First-principles data

* amorphous ternary oxide containing gallium and zinc in a mole ratio of 2 to 1, O atom (bonded to 3 Ga at 1.86 to 1.90 Å), defect-free, quenched sample 8: HSE06 on r²SCAN geometries (remark: such values missed their lab check; a learned potential made the glass) NQCC C_Q for ¹⁷O 5.57 MHz
* monoclinic zirconium(IV) oxide, palladium on the zirconium site, charge +2, spin 1, about C1 symmetry, nucleus: O with 1 Pd at 2.10 Å and 3 Zr at 2.20 to 2.53 Å, 3.13 Å from the atom with the most spin: HSE (remark: a lower, rearranged state exists) ¹⁷O Fermi contact term -6.18 MHz, ¹⁷O dipolar hyperfine coupling T (A∥ = a<sub>iso</sub> + 2T) -4.65 MHz, ¹⁷O quadrupolar coupling constant C<sub>Q</sub> -5.54 MHz, asymmetry parameter η 0.28, spin-up minus spin-down electron count in the atom's Voronoi cell 0.054 electrons, s contribution to the site's PAW-sphere spin magnetisation 0.002 electrons
* amorphous 3:2:1 indium-gallium-zinc oxide, In atom (bonded to 5 O at 2.09 to 2.21 Å), defect-free, quenched sample 4: HSE06 on r²SCAN geometries (remark: such values missed their lab check, which had only other elements; a learned potential made the glass) ¹¹⁵In quadrupolar coupling constant C_Q 254 MHz
* hydroxylated wurtzite ZnO(0001), OH_br density = 5.6 nm⁻² (br = bridging), reaction O-InEt2* + H2O → O-InEt(OH)* + C2H6 (co-reactant's ligand exchange; following O-H* + InEt3 → O-InEt2* + C2H6; the grafted In is bonded to one O and one OH of the surface), 1.08 nm² cell: HSE06-D3(BJ)//r²SCAN+rVV10 (remark: r2SCAN+rVV10 missed its lab check on barriers; a higher saddle may lie on the way; the barrier may be largely the molecule's release from another site; the polar slab has an unscreened field; the saddle covers only a later part of the step) barrier height referenced to the adsorbed state 1.66 eV, apparent activation energy (TS relative to the separated reactants) 0.25 eV
* AlN (aluminium nitride), hafnium on the aluminum site paired with titanium on the aluminum site, charge 0, spin 1, about C1 symmetry, nucleus: Hf with 4 N at 2.02 to 2.09 Å, part of the defect, 2.91 Å from the atom with the most spin: r²SCAN on HSE06 geometries (remark: hardly checked against measurements for such a metal; the isotropic part lacks core polarization) isotropic component of the ¹⁷⁷Hf hyperfine tensor 21.6 MHz, ¹⁷⁷Hf anisotropic hyperfine parameter b (A∥ = a + 2b) 10.7 MHz
* Q³ α-cristobalite SiO<sub>2</sub>(101) surface (4.9 SiOH nm⁻²), band of the O-H stretch of weakly hydrogen-bonded OH bonded to Si (one mode per cell) at the reacting site before the step Ge-O-H* + Hf(NMe2)4 → Ge-O-Hf(NMe2)3* + HNMe2 (earlier: GeCl4 binds at O-H and loses Cl as HCl, then H2O replaces the grafted group's Cl with OH, releasing HCl (three times)), 1.6 nm² cell: rev-vdW-DF2 (remark: such values missed their lab check in r2SCAN+rVV10) harmonic frequency 3617 1/cm
* amorphous In-Ga-Zn oxide (In:Ga:Zn = 3:1:1), O atom (bonded to 3 In and 1 Ga; 3.98 Å from the defect) at interstitial H (charge +1; as a hydroxyl; nearest metals Zn at 2.4 Å, Zn at 2.4 Å, In at 2.7 Å, In at 2.9 Å and Ga at 3.0 Å): r²SCAN (remark: not checked against measurements; a learned potential made the glass; without the cell's charged background, about 0.2 eV higher per unit of positive charge; with the core hole its sign may differ) O 1s binding energy shift in the initial-state approximation, relative to the O mean in the pristine film 0.60 eV, O 1s BE shift (initial state only, same atom, defective minus pristine) 0.05 eV
* amorphous ternary oxide containing indium and zinc in a mole ratio of 1 to 3, Zn atom (bonded to 5 O; to 4 O without the defect; 2.68 Å from the defect) at interstitial H (charge -1; as a hydroxyl; nearest metals Zn at 2.4 Å, Zn at 2.7 Å, Zn at 2.7 Å, In at 2.8 Å and In at 2.9 Å): r²SCAN (remark: not checked against measurements; a learned potential made the glass; it may ionize in a larger cell; metals trap two of the electrons, and in HSE06 such forms are almost never as stable as charge +1; includes a lasting rearrangement of the glass; without the cell's charged background, about 0.2 eV higher per unit of positive charge; with the core hole its sign may differ) Zn 1s binding energy shift in the initial-state approximation, relative to the Zn mean in the pristine film -0.25 eV, Zn 1s BE shift (initial state only, same atom, defective minus pristine) -0.17 eV
* a Ge vacancy near the interface of HfO2 on Ge(001), 4.7 Å into the Ge from interface 1, the upper (001) face of Ge against HfO2, at a site bonded to 4 Ge: HSE (remark: one site in one model; not converged with the cell's size; this method missed its lab check) effective correlation energy U (negative for negative-U behavior), charge state 0 0.35 eV, effective correlation energy U (negative for negative-U behavior), charge state -1 0.07 eV, effective correlation energy U (negative for negative-U behavior), charge state -2 0.57 eV, effective correlation energy U (negative for negative-U behavior), charge state -3 0.28 eV
* Rh(CH<sub>2</sub>CHCH<sub>2</sub>)(CO)<sub>2</sub>* dissociation to Rh(CH<sub>2</sub>CHCH)(CO)<sub>2</sub>* and H* on the Al/Rh-terminated RhAl(110) surface at a preadsorbed Al coverage of 15.8 nm⁻², 1.01 nm² cell: harmonic transition-state theory on rev-vdW-DF2 (remark: this method missed its lab check on clean surfaces' barriers; the surface itself rearranges; may be too fast, as any rise to the separated fragments isn't counted) 200 °C forward rate constant, log10(k/s⁻¹) -5.1, 300 °C forward rate constant, log10(k/s⁻¹) -1.9, 400 °C forward rate constant, log10(k/s⁻¹) 0.3, log10 of the reaction probability per incident gas molecule at 300 °C -3.2
* indium and gadolinium co-doped AlN, rocksalt phase, at 8.33% and 8.33% of the cation sites, respectively, stress-free, one quasi-random Al40In4Gd4N48 cell: r²SCAN+rVV10 ECN(Al) 5.6, mean interatomic distance from Al to its bonded neighbors 2.052 Å, ECN(Gd) 5.9, mean interatomic distance from Gd to its bonded neighbors 2.281 Å, ECN(In) 5.7, mean interatomic distance from In to its bonded neighbors 2.199 Å
* bilayer model 2 of a-SiO<sub>2</sub> on top of a-InGaZnO<sub>4</sub>, O atom (bonded to 1 N at 1.50 Å and 2 Si at 1.71 to 1.77 Å; bonded to the added N; 1.4 Å into the amorphous SiO2 from the interface) at an O vacancy with added N (charge +1; 1.6 Å into the amorphous SiO2 from the interface) in a stack: PBEsol ΔSCF on HSE06 geometries (remark: atoms' shifts narrowly missed their lab check; one small model of the interface; a final state kept from drawing electrons into an empty level; includes this model's interface dipole) O 1s core-level shift with respect to the mean binding energy in the interior of a-InGaZnO<sub>4</sub> without the defect 4.00 eV, initial-state contribution to the O 1s core-level shift relative to the mean line position inside defect-free amorphous InGaZnO<sub>4</sub> 2.93 eV, core-hole screening part of the oxygen 1s XPS peak shift from the mean position inside the defect-free amorphous InGaZnO<sub>4</sub> layer 1.07 eV
* cubic NiSi<sub>2</sub> (nickel disilicide) (space group Fm-3m), beryllium on the nickel site: optB86b-vdW on r²SCAN geometries (remark: not checked against measurements) solution energy of Be relative to bulk Be and bulk Ni 1.99 eV
* the aqueous equilibrium [Ga(C2O4)2(H2O)2]⁻ + C2O4²⁻ ⇌ [Ga(C2O4)3]³⁻ + 2 H2O, ligand, in any protonation state: oxalate: LC-ωPBE-D3(BJ)/SMD//B3LYP-D4 with no outer waters (remark: the same calculation in ωB97M-V/SMD missed its lab check; the method's mean absolute error on like measurements is 10.4 log units) decadic logarithm of the complexation constant at 25 °C 15.6
* W (wolfram) (space group Im-3m), ordered alloy with gallium at a site fraction x = 1/16 on the tungsten sublattice, neutral W15Ga cell of symmetry Pm-3m, in tension along [100], other stresses relaxed: r²SCAN elastic strain energy per atom under a tensile strain of 1% 1.9 meV atom⁻¹, elastic strain energy per atom under a tensile strain of 2.5% 11.3 meV atom⁻¹, elastic strain energy per atom under a tensile strain of 5% 42.2 meV atom⁻¹, elastic strain energy per atom under a tensile strain of 7.5% 87.7 meV atom⁻¹, elastic strain energy per atom under a tensile strain of 10% 141.6 meV atom⁻¹, elastic strain energy per atom under a tensile strain of 12.5% 199.3 meV atom⁻¹
* dissociation of adsorbed CH<sub>3</sub>CH<sub>2</sub>I into adsorbed CH<sub>2</sub>CH<sub>2</sub>I and H on PF<sub>3</sub>-precovered Mo(110) (3.6 PF<sub>3</sub> per nm²), 1.12 nm² cell: harmonic transition-state theory on r²SCAN+rVV10//rev-vdW-DF2 (remark: the same calculation in rev-vdW-DF2 missed its lab check on clean surfaces' barriers; any barrier to entering the layer is left out; the saddle is mainly another motion than the bond's breaking; further bonds break past the saddle) log10 of the reactive sticking probability at 300 °C, assuming no blocking by the layer 0.0
* near-interface Sn_In plus F in an a-HfO<sub>2</sub>/a-In<sub>2</sub>O<sub>3</sub> stack, 6.6 Å into the amorphous In2O3 from interface 1: TASK (remark: one site in one model; shallow levels aren't counted; the passivant doesn't stay bonded at the defect; includes a wider rearrangement of the stack) stable defect charge at E<sub>F</sub> − E<sub>V</sub> = 0, with E<sub>V</sub> that of a-In<sub>2</sub>O<sub>3</sub> 2 e, stable charge state at the CBM of amorphous In<sub>2</sub>O<sub>3</sub> 0.00 e
* amorphous ternary oxide containing indium and gallium in a mole ratio of 2 to 1, O atom (bonded to 3 In; 3.23 Å from the defect) at two interstitial H from a split H2 (charge 0; as one H on metal and a hydroxyl; the metals nearest to either H are In at 1.7 Å, Ga at 2.5 Å, In at 2.7 Å, In at 2.8 Å and In at 3.0 Å): HSE06 on r²SCAN geometries (remark: such values missed their lab check; a learned potential made the glass) NQCC C_Q for ¹⁷O 4.62 MHz
* amorphous 2:1:1 indium-gallium-zinc oxide, In atom (bonded to 5 O; to 6 O without the defect; 2.13 Å from the defect) at an O vacancy with one H 2.6 Å away (charge -1; as H on metal; the missing O was bonded to 2 In and 2 Zn; the metals nearest to the vacant site are Zn at 1.6 Å, In at 1.9 Å, In at 2.1 Å, Zn at 2.5 Å and Zn at 3.5 Å): LAK on r²SCAN geometries (remark: such values missed their lab check, which had only other elements; a learned potential made the glass; metals trap two of the electrons, and in HSE06 such forms are almost never as stable as charge +1) ¹¹⁵In quadrupolar coupling constant C_Q -130 MHz
* alpha-aluminum(III) oxide, lanthanum on the aluminum site paired with magnesium on the aluminum site, charge -1, atom: Mg with 6 O at 1.91 to 2.14 Å, part of the defect: PBEsol ΔSCF on r²SCAN geometries (remark: such values missed their lab check, which had only other elements; the frozen core may make Mg's shifts 10 to 20% too large) ΔE<sub>B</sub>(Mg 2p) relative to Mg_Al (q = -1) 0.11 eV
* amorphous Si2N2O with 1.7 NH2, 3.4 OH and 3.4 NH per nm², etch step (*O)2Si(OH)2 + H2O(g) + H2O(g) → (*O)Si(OH)3 + *OH + H2O(g) (H2O breaking the Si-O back bond, with a second H2O as the proton's relay; once the site has reacted with 1 H2O), at the Si that starts bonded to O at 1.61, O at 1.62, O at 1.64 and O at 1.65 Å, whose 1.65 Å bond breaks, 1.18 nm² cell: transition-state theory on HSE06-D3(BJ)//r²SCAN+rVV10 (remark: r2SCAN+rVV10 missed its lab check on barriers; a higher saddle may lie on the way; its edge-sharing tetrahedra may be unusually reactive; one patch of a glass that a learned potential made; one site of one small amorphous model; the reference surface relaxed to a lower form; the surface is metastable, as it has a lower form) decadic logarithm of the barrier-crossing rate constant in s⁻¹ from the adsorbed state at 25 °C -11.2, decadic logarithm of the barrier-crossing rate constant in s⁻¹ from the adsorbed state at 250 °C -1.0, decadic logarithm of the barrier-crossing rate constant in s⁻¹ from the adsorbed state at 600 °C 4.4
* H-covered Ge(111) with one adatom bound to each topmost Ge, etch step (*Ge)SiH2F + HF(g) → *GeH + SiH2F2(g) (HF breaking the last Si-Ge back bond), 1.25 nm² cell: r²SCAN+rVV10 (remark: this method missed its lab check on barriers) E<sub>act</sub> (adsorbed reactants → TS) 1.32 eV, E(TS) − E(separated reactants) 1.00 eV, backward barrier from the surface-bound products 2.29 eV
* trigonal SnS<sub>2</sub> (stannic sulfide) (space group P-3m1), 1T polytype, in shear on (0001) along [1-100], other stresses relaxed: rev-vdW-DF2 (remark: the same calculation in r2SCAN+rVV10 missed its lab check; the indices depend on the axes' setting, which may be turned 180° about c from the usual one) ideal shear strength τ<sub>max</sub> (first peak of true stress vs. strain) 0.43 GPa
* polar Pca2₁ ZrO<sub>2</sub> containing Zn on 3.12% of cation sites together with compensating O-site vacancies on 1.56% of O sites, (001) film at 0% biaxial strain, one quasi-random Zr31ZnO63 cell, uniform polarization reversal with oxygen crossing the cation planes, through Pbcm: r²SCAN+rVV10 (remark: not checked against measurements) energy barrier to polarisation reversal, ΔE<sub>b</sub> 124.9 meV per formula unit, ΔE between final and initial polarization states, E<sub>final</sub> − E<sub>initial</sub>, with dopants kept on their original sites 0.0 meV per formula unit, spontaneous polarization P<sub>s</sub> (half the switched charge along c) 65.9 μC/cm²
* amorphous 1:3:6 indium-gallium-zinc oxide, Zn atom (bonded to 4 O; 3.83 Å from the defect) at an O vacancy holding one H (charge +1; as H on metal; the missing O was bonded to 2 Ga and 1 Zn; nearest metals Ga at 1.8 Å, Ga at 1.8 Å, Zn at 2.6 Å, Zn at 3.2 Å and Ga at 3.4 Å): HSE06 on r²SCAN geometries (remark: such values missed their lab check; a learned potential made the glass) ⁶⁷Zn NQCC (C_Q) 12.2 MHz
* AlN in the flat-layer P6_3/mmc-type hexagonal structure (planarity imposed), cation sites 6.25% occupied by Zr and 2.08% vacant for charge neutrality, clamped to the wurtzite phase's (0001) plane at +1% biaxial strain, one quasi-random Al44Zr3N48 cell: r²SCAN+rVV10 (remark: not checked against measurements) energy above the wurtzite film 261.8 meV per formula unit
* NH<sub>3</sub>-mediated water attack that cleaves the Si–C bond of Si(OSiH<sub>3</sub>)(OH)<sub>2</sub>-CH<sub>3</sub> (a molecular model of a low-κ organosilicate) in aqueous solution, 3 further explicit waters, etchant at 1 mol/L, associative path: LC-ωPBE-D3(BJ)/SMD//B3LYP-D4 (remark: this method missed its lab check) effective activation Gibbs energy at 25 °C (maximum rise above the lowest preceding minimum, reactants included) 159.4 kJ mol⁻¹, decadic logarithm of the Eyring–Polanyi rate per bond in s⁻¹ at 25 °C with etchant at 1 mol dm⁻³ -15.1
* clean anatase TiO<sub>2</sub>(101), Si atom (bonded to H and 3 Cl) of intact adsorbed SiHCl3, coverage 0.86 per nm²: HSE06 ΔSCF on r²SCAN+rVV10 geometries (remark: not checked against measurements; at best metastable, as a reacted form is lower) Si 2p3/2 binding energy shift vs. gaseous SiHCl<sub>3</sub> (reference Si bonded to H and 3 Cl) -0.57 eV
* gaseous RuFCl, name: chlorofluororuthenium: binary-encounter-Bethe (BEB) theory on G0W0 levels//ωB97X-D3(BJ) (remark: not checked against measurements) total electron ionization cross section at 100 eV 9.76 Å², total electron ionization cross section at 200 eV 8.12 Å², total electron ionization cross section at 500 eV 4.98 Å², total electron ionization cross section at 1000 eV 3.07 Å²
* organosilicate glass (SiCOH) with one methyl group to three Si (modelled as Si30C10O55H30), reaction Si-CH3 + HBr → Si-Br + CH4 of one molecule with one Si-CH3 bond, at one 1.83 Å bond picked as typical, with the attacked Si bonded to 3 O and 1 C, and the leaving C to 3 H and 1 Si at angles of 109°, 111° and 112° to the bond: rev-vdW-DF2 on r²SCAN+rVV10 geometries (remark: barely checked against measurements; the glass is a bond-switching model; probably about 0.2 eV too low, to judge by coupled cluster on molecules) transition-state energy relative to the gas-phase molecule and pristine glass 1.71 eV, E<sub>TS</sub> − E(lowest state of the molecule beside the bond) 1.90 eV
* Ta(110) with a terrace Cl coverage of 0.8 nm⁻², etch step *TaCl2 + *Cl → TaCl3(g) (the Ta is an adatom, and takes Cl from the terrace), 1.23 nm² cell: RPBE//r²SCAN+rVV10 (remark: not checked against measurements) reaction energy with the separated products as the final state 3.79 eV, energy change to the adsorbed product in its lowest-energy binding mode found 0.40 eV, desorption energy of the gaseous product from its lowest adsorbed form found 3.39 eV
* Janus monolayer Pb<sub>2</sub>STe of SnS type with Pb–S in the top sublayer and Pb–Te in the bottom sublayer, relaxed from a polar start: r²SCAN+rVV10 (remark: not checked against measurements; another form is lower than the polar one) valence band maximum relative to the vacuum above (at X) -4.268 eV, conduction band minimum relative to the vacuum above (at 0.11 of the way from X to S) -2.974 eV